Computed values

vdW-DF-C09 predicts that ReNbS₃Te (space group P3m1, trigonal) has a mean density of states in a window of roughly ±0.2 eV centred on E_F of 0.951 states/eV per atom.
PBE predicts that TiLuSeO₆ (space group P312, trigonal) (remark: doubtful: the average over energy may be far from the value at the Fermi level itself, and can even change the other way) has a mean density of states in a window of roughly ±0.2 eV centred on E_F of 0.499 states/eV per atom.
HSE06@PBE gives HfAl₂SrO₆ (space group P4/mmm, tetragonal) a computed minimum direct band gap of 4.614 eV.
PBE predicts that CuAl2CGe (space group P3m1) (remark: doubtful) has a theoretical density of 4.457 g cm⁻³, an average nearest-neighbor distance ⟨d_NN⟩ of 2.200 Å, an a of 3.487 Å, a c-axis lattice parameter of 7.152 Å and a ⟨d⟩ from the Cu site to its 15 NNs of 3.007 Å.